Calculations on the lithium gallium bromide LiGaBr₄ (space group P2₁/c) with r²SCAN+rVV10 yield a distance between the nearest gallium and bromine atoms of 2.32 Å and a distance between the nearest lithium and bromine atoms of 2.62 Å.
Calculations on the manganese titanium nitride MnTi₄N₅ (space group I4/m) with DFT (r2SCAN) yield a distance between the nearest titanium and nitrogen atoms of 2.10 Å and a distance between the nearest manganese and nitrogen atoms of 2.11 Å.
Calculations on C₂₄H₂₂Cu₂I₂N₄ (space group P1̄) with r²SCAN+rVV10 yield a distance between the nearest hydrogen and carbon atoms of 1.08 Å, a distance between the nearest nitrogen and carbon atoms of 1.33 Å, a minimum C–C interatomic distance of 1.39 Å, a distance between the nearest nitrogen and copper atoms of 1.94 Å and a distance between the nearest copper and iodine atoms of 2.54 Å.
With DFT (r2SCAN), we obtain for Y3Ir2Sn4 (space group C2/m) a distance between the nearest iridium and tin atoms of 2.64 Å, a distance between the nearest yttrium and iridium atoms of 2.96 Å and a distance between the nearest yttrium and tin atoms of 3.12 Å.